Simulation summary

crystal	space group	theory	remark	orientationally averaged effective hole mass (harmonic average) [m0]
ZnWO4	P2/c	SCAN	doubtful	1.595
Sn4GeTe5	I4	GLLB-SC	-	0.159
Ti$_3$Si$_5$C$_8$	No. 156	SCAN	doubtful: the smearing may have much effect on the result	0.726
Rb$_2$SeCl$_4$Br$_2$	No. 139	PBEsol	-	1.512